{"formula": "TiMo2NbTe4Se4", "sg": "Pm", "xc": "HSE06 hybrid DFT", "remark": "doubtful: it includes the strain energy of another functional's geometry", "mixing enthalpy with respect to Pmm2 TiMo2NbSe8 and Pmm2 TiMo2NbTe8 [meV per atom]": 4.190}